DFT results

SiC (100) surface (Ama2, No. 40), 7.2 Å film by DFT-PBEsol => N(E) within ~0.2 eV of EF 0.200 states/eV per atom
SnCuO2 (P4mm, No. 99), isolated sheet, 1 layer by PBE+D3(BJ) (remark: doubtful) => N(E) within ~0.2 eV of EF 0.237 states/eV per atom
ScSbSeTe2 (R3m), sheet, 3 layers by PBE+D3(BJ) => N(E) within ~0.2 eV of EF 0.222 states/eV per atom
W3GeSi5 (Fmm2, No. 42) by PW91 (remark: doubtful) => N(E) within ~0.2 eV of EF 0.109 states/eV per atom
rutile VO2 (P42/mnm) by DFT (LDA) => N(E) within ~0.2 eV of EF 0.785 states/eV per atom
B2 TiRu (Pm-3m), (110) surface, 13.1 Å film by DFT-PBEsol => N(E) within ~0.2 eV of EF 0.639 states/eV per atom
TaN (P6_3/mmc, No. 194) by DFT (LDA) => N(E) within ~0.2 eV of EF 0.262 states/eV per atom, avg. Fermi velocity vF 4.781 10⁵ m/s
CdCuS2 (11-20) surface (P3m1, No. 156), 3.8 Å film by DFT-PBE => N(E) within ~0.2 eV of EF 0.521 states/eV per atom
tetragonal WSi2 (I4/mmm), (110) surface, 11.4 Å film by vdW-DF-C09 => N(E) within ~0.2 eV of EF 0.472 states/eV per atom
LiFe6Ge4 (R-3m), (0001) surface, 6.4 Å film by DFT (LDA) => N(E) within ~0.2 eV of EF 0.876 states/eV per atom, spin polarisation near the Fermi level -40.38 %, largest single-site spin moment (m_max) 1.731 μ_B
ordered Zr0.5Ti0.5Si2 (010) surface (Pmmn, No. 59), 7.2 Å film by DFT-r2SCAN (remark: doubtful) => N(E) within ~0.2 eV of EF 0.324 states/eV per atom
body-centered tetragonal Sn (110) surface (I4/mmm, No. 139), 10.0 Å film by DFT (LDA) => N(E) within ~0.2 eV of EF 0.487 states/eV per atom
W2MoGeSi5 (Cm), (010) surface, 4.6 Å film by DFT-PBE => N(E) within ~0.2 eV of EF 0.515 states/eV per atom
Nb2V2CN3 (Imm2, No. 44) by DFT-r2SCAN => N(E) within ~0.2 eV of EF 0.496 states/eV per atom
ZnSnBi2 (R3m), (11-20) surface, 9.2 Å film by DFT-r2SCAN (remark: doubtful) => N(E) within ~0.2 eV of EF 0.111 states/eV per atom
CoO, (001) film, about 12 Å thick by DFT-PBEsol (remark: not the ground state) => N(E) within ~0.2 eV of EF 1.449 states/eV per atom, spin polarisation near the Fermi level -88.67 %, largest single-site spin moment (m_max) 2.494 μ_B
fcc Ir (001) surface (Fm-3m, No. 225), 7.7 Å film by DFT-r2SCAN => N(E) within ~0.2 eV of EF 1.419 states/eV per atom
hcp Ag (P63/mmc), (0001) surface, 4.7 Å film by SCC-DFTB (tight binding) => N(E) within ~0.2 eV of EF 0.345 states/eV per atom
hexagonal ReB2 by RPBE => N(E) within ~0.2 eV of EF 0.214 states/eV per atom
TiCrC2 (R-3m) by DFT-PBEsol => N(E) within ~0.2 eV of EF 0.480 states/eV per atom, avg. Fermi velocity vF 2.865 10⁵ m/s
L10 FeNi (110) surface, 7.0 Å film by AM05 => N(E) within ~0.2 eV of EF 1.085 states/eV per atom, spin polarisation near the Fermi level -62.67 %, largest single-site spin moment (m_max) 2.923 μ_B
TaCu (11-20) surface (R-3m, No. 166), 5.6 Å film by WC => N(E) within ~0.2 eV of EF 0.918 states/eV per atom
AgGaSeTe (P3m1) by DFT-PBEsol => N(E) within ~0.2 eV of EF 0.362 states/eV per atom, avg. Fermi velocity vF 6.496 10⁵ m/s
Ti2Mo3, (100) surface slab, about 13 Å thick ({211} on the underlying cubic axes) by RPBE => N(E) within ~0.2 eV of EF 1.147 states/eV per atom